Calculated properties

## CoSi$_2$ in No. 225, neutral vacant Si site (Va$_{\mathrm{Si}}$), referenced to elemental Si
RPBE on rescaled r2SCAN geometries results
remark: not checked against measurements
formation energy E$_f$: 2.00 eV